First-principles data

r2SCAN predicts that Ti3Co20B6 (Fm-3m) has a mean coefficient of linear thermal expansion at 1000 K of 10.7 10⁻⁶/K and a mean coefficient of linear thermal expansion at 1300 K of 10.8 10⁻⁶/K.

r2SCAN predicts that Heusler Co2FeGe has a mean coefficient of linear thermal expansion at 1000 K of 10.4 10⁻⁶/K and a mean coefficient of linear thermal expansion at 1300 K of 10.4 10⁻⁶/K.

r2SCAN+U predicts that cubic Ba2NiWO6 (barium nickel tungstate) (Fm-3m) has a mean coefficient of linear thermal expansion at 100 K of 5.9 10⁻⁶/K, a mean coefficient of linear thermal expansion at 200 K of 9.0 10⁻⁶/K, a mean coefficient of linear thermal expansion at 300 K of 10.3 10⁻⁶/K, a mean coefficient of linear thermal expansion at 400 K of 11.0 10⁻⁶/K, a mean coefficient of linear thermal expansion at 500 K of 11.4 10⁻⁶/K and a mean coefficient of linear thermal expansion at 700 K of 11.7 10⁻⁶/K.

r2SCAN gives cubic ordered Ge0.125Si0.875 (P-43m) a mean coefficient of linear thermal expansion at 1000 K of 4.7 10⁻⁶/K and a mean coefficient of linear thermal expansion at 1300 K of 4.8 10⁻⁶/K.

r2SCAN gives Mg3V2O8 (Cmce) a mean coefficient of linear thermal expansion at 1000 K of 10.7 10⁻⁶/K.

r2SCAN predicts that trigonal Mg3Nb6O11 (P-3m1) has a mean coefficient of linear thermal expansion at 1000 K of 7.1 10⁻⁶/K and a mean coefficient of linear thermal expansion at 1300 K of 7.2 10⁻⁶/K.

r2SCAN predicts that hexagonal Y5Si3 (P63/mcm) has a mean coefficient of linear thermal expansion at 1000 K of 10.2 10⁻⁶/K.

r2SCAN+U gives tetragonal TiTaO4 (I41md) a mean coefficient of linear thermal expansion at 1300 K of 4.9 10⁻⁶/K.

r2SCAN+rVV10 predicts that rhombohedral Bi3Se4 (R-3m) has a mean coefficient of linear thermal expansion at 100 K of 16.8 10⁻⁶/K, a mean coefficient of linear thermal expansion at 200 K of 18.5 10⁻⁶/K and a mean coefficient of linear thermal expansion at 300 K of 18.8 10⁻⁶/K.

r2SCAN predicts that L21 Co2MnSn has a mean coefficient of linear thermal expansion at 1000 K of 13.3 10⁻⁶/K and a mean coefficient of linear thermal expansion at 1300 K of 13.8 10⁻⁶/K.

r2SCAN predicts that LaYO2(O2) (Cm) has a mean coefficient of linear thermal expansion at 1000 K of 10.9 10⁻⁶/K.

r2SCAN+rVV10 gives cubic ordered Mg0.75Cd0.25Te (P-43m) a mean coefficient of linear thermal expansion at 100 K of 1.0 10⁻⁶/K, a mean coefficient of linear thermal expansion at 200 K of 4.0 10⁻⁶/K, a mean coefficient of linear thermal expansion at 300 K of 4.8 10⁻⁶/K, a mean coefficient of linear thermal expansion at 400 K of 5.2 10⁻⁶/K, a mean coefficient of linear thermal expansion at 500 K of 5.3 10⁻⁶/K and a mean coefficient of linear thermal expansion at 700 K of 5.5 10⁻⁶/K.

r2SCAN+rVV10 predicts that rock-salt SnTe (Fm-3m) has a mean coefficient of linear thermal expansion at 100 K of 23.0 10⁻⁶/K, a mean coefficient of linear thermal expansion at 200 K of 24.0 10⁻⁶/K, a mean coefficient of linear thermal expansion at 300 K of 25.0 10⁻⁶/K, a mean coefficient of linear thermal expansion at 400 K of 25.0 10⁻⁶/K, a mean coefficient of linear thermal expansion at 500 K of 25.0 10⁻⁶/K and a mean coefficient of linear thermal expansion at 700 K of 25.0 10⁻⁶/K. In the lab, it shows a linear thermal expansion coefficient of 21 10⁻⁶/K (cubic, 270 K).

r2SCAN predicts that trigonal Ba5Nb4O15 (P-3m1) has a mean coefficient of linear thermal expansion at 1000 K of 14.2 10⁻⁶/K.

r2SCAN gives Zr5ZnSb3 (P63/mcm) a mean coefficient of linear thermal expansion at 100 K of 6.4 10⁻⁶/K, a mean coefficient of linear thermal expansion at 200 K of 8.6 10⁻⁶/K, a mean coefficient of linear thermal expansion at 300 K of 9.2 10⁻⁶/K, a mean coefficient of linear thermal expansion at 400 K of 9.4 10⁻⁶/K, a mean coefficient of linear thermal expansion at 500 K of 9.5 10⁻⁶/K and a mean coefficient of linear thermal expansion at 700 K of 9.7 10⁻⁶/K.

r2SCAN gives tetragonal W5Si3 (pentatungsten trisilicide) (I4/mcm) a mean coefficient of linear thermal expansion at 100 K of 4.1 10⁻⁶/K, a mean coefficient of linear thermal expansion at 200 K of 6.0 10⁻⁶/K, a mean coefficient of linear thermal expansion at 300 K of 6.6 10⁻⁶/K, a mean coefficient of linear thermal expansion at 400 K of 7.0 10⁻⁶/K, a mean coefficient of linear thermal expansion at 500 K of 7.1 10⁻⁶/K and a mean coefficient of linear thermal expansion at 700 K of 7.3 10⁻⁶/K.

r2SCAN gives CrB-type vanadium monoboride (Cmcm) a mean coefficient of linear thermal expansion at 1000 K of 7.5 10⁻⁶/K and a mean coefficient of linear thermal expansion at 1300 K of 7.7 10⁻⁶/K.

r2SCAN+rVV10 gives tetragonal ordered Hg0.5Cd0.5Te (P-4m2) a mean coefficient of linear thermal expansion at 1000 K of 4.2 10⁻⁶/K and a mean coefficient of linear thermal expansion at 1300 K of 4.2 10⁻⁶/K.

r2SCAN gives HgZn3O4 (Pmn21) a mean coefficient of linear thermal expansion at 200 K of 1.8 10⁻⁶/K, a mean coefficient of linear thermal expansion at 300 K of 3.5 10⁻⁶/K, a mean coefficient of linear thermal expansion at 400 K of 4.3 10⁻⁶/K, a mean coefficient of linear thermal expansion at 500 K of 4.8 10⁻⁶/K, a mean coefficient of linear thermal expansion at 700 K of 5.2 10⁻⁶/K and a mean coefficient of linear thermal expansion at 1000 K of 5.4 10⁻⁶/K.

r2SCAN gives delafossite AgRhO2 (R-3m) a mean coefficient of linear thermal expansion at 100 K of 2.6 10⁻⁶/K, a mean coefficient of linear thermal expansion at 200 K of 4.9 10⁻⁶/K, a mean coefficient of linear thermal expansion at 300 K of 6.3 10⁻⁶/K, a mean coefficient of linear thermal expansion at 400 K of 7.0 10⁻⁶/K, a mean coefficient of linear thermal expansion at 500 K of 7.4 10⁻⁶/K and a mean coefficient of linear thermal expansion at 700 K of 7.8 10⁻⁶/K.

r2SCAN predicts that Nb2O2F3 (C2/c) has a mean coefficient of linear thermal expansion at 100 K of -0.2 10⁻⁶/K, a mean coefficient of linear thermal expansion at 200 K of 1.8 10⁻⁶/K, a mean coefficient of linear thermal expansion at 300 K of 3.1 10⁻⁶/K, a mean coefficient of linear thermal expansion at 400 K of 3.8 10⁻⁶/K, a mean coefficient of linear thermal expansion at 500 K of 4.1 10⁻⁶/K and a mean coefficient of linear thermal expansion at 700 K of 4.5 10⁻⁶/K.

r2SCAN predicts that D03 Ta3W has a mean coefficient of linear thermal expansion at 1000 K of 6.6 10⁻⁶/K and a mean coefficient of linear thermal expansion at 1300 K of 6.7 10⁻⁶/K.

r2SCAN+U predicts that monoclinic BaV4O9 (P2/c) has a mean coefficient of linear thermal expansion at 100 K of 8.0 10⁻⁶/K, a mean coefficient of linear thermal expansion at 200 K of 11.0 10⁻⁶/K, a mean coefficient of linear thermal expansion at 300 K of 12.4 10⁻⁶/K, a mean coefficient of linear thermal expansion at 400 K of 13.1 10⁻⁶/K, a mean coefficient of linear thermal expansion at 500 K of 13.5 10⁻⁶/K and a mean coefficient of linear thermal expansion at 700 K of 13.9 10⁻⁶/K.

r2SCAN gives LiNbO3-type zinc metatitanate (R3c) a mean coefficient of linear thermal expansion at 100 K of 3.2 10⁻⁶/K, a mean coefficient of linear thermal expansion at 200 K of 6.3 10⁻⁶/K, a mean coefficient of linear thermal expansion at 300 K of 7.8 10⁻⁶/K, a mean coefficient of linear thermal expansion at 400 K of 8.5 10⁻⁶/K, a mean coefficient of linear thermal expansion at 500 K of 8.9 10⁻⁶/K and a mean coefficient of linear thermal expansion at 700 K of 9.3 10⁻⁶/K.

r2SCAN+rVV10 predicts that trigonal Cd3Te2S (P3m1) has a mean coefficient of linear thermal expansion at 1000 K of 4.5 10⁻⁶/K and a mean coefficient of linear thermal expansion at 1300 K of 4.6 10⁻⁶/K.

r2SCAN+U predicts that 9R-BaMnO3 (R-3m) has a mean coefficient of linear thermal expansion at 100 K of 6.0 10⁻⁶/K, a mean coefficient of linear thermal expansion at 200 K of 9.4 10⁻⁶/K, a mean coefficient of linear thermal expansion at 300 K of 11.0 10⁻⁶/K, a mean coefficient of linear thermal expansion at 400 K of 11.8 10⁻⁶/K, a mean coefficient of linear thermal expansion at 500 K of 12.2 10⁻⁶/K and a mean coefficient of linear thermal expansion at 700 K of 12.6 10⁻⁶/K.

r2SCAN predicts that corundum-type Mg4Ta2O9 (P-3c1) has a mean coefficient of linear thermal expansion at 1000 K of 10.6 10⁻⁶/K and a mean coefficient of linear thermal expansion at 1300 K of 10.7 10⁻⁶/K.

r2SCAN gives cubic ordered Ga0.25Al0.75P (P-43m) a mean coefficient of linear thermal expansion at 100 K of 0.3 10⁻⁶/K, a mean coefficient of linear thermal expansion at 200 K of 2.7 10⁻⁶/K, a mean coefficient of linear thermal expansion at 300 K of 4.0 10⁻⁶/K, a mean coefficient of linear thermal expansion at 400 K of 4.5 10⁻⁶/K, a mean coefficient of linear thermal expansion at 500 K of 4.8 10⁻⁶/K and a mean coefficient of linear thermal expansion at 700 K of 5.1 10⁻⁶/K.

r2SCAN gives trigonal SrAl2Ge2 (P-3m1) a mean coefficient of linear thermal expansion at 100 K of 7.4 10⁻⁶/K, a mean coefficient of linear thermal expansion at 200 K of 10.8 10⁻⁶/K, a mean coefficient of linear thermal expansion at 300 K of 11.8 10⁻⁶/K, a mean coefficient of linear thermal expansion at 400 K of 12.2 10⁻⁶/K, a mean coefficient of linear thermal expansion at 500 K of 12.4 10⁻⁶/K and a mean coefficient of linear thermal expansion at 700 K of 12.6 10⁻⁶/K.

r2SCAN gives tetragonal TiAl3 (titanium trialuminide) (I4/mmm) a mean coefficient of linear thermal expansion at 1000 K of 11.9 10⁻⁶/K and a mean coefficient of linear thermal expansion at 1300 K of 12.0 10⁻⁶/K.

r2SCAN+U gives monoclinic CoNbO4 (C2/m) a mean coefficient of linear thermal expansion at 1300 K of 5.0 10⁻⁶/K.

r2SCAN predicts that orthorhombic ZnAlON (Pmc21) has a mean coefficient of linear thermal expansion at 1000 K of 7.3 10⁻⁶/K and a mean coefficient of linear thermal expansion at 1300 K of 7.4 10⁻⁶/K.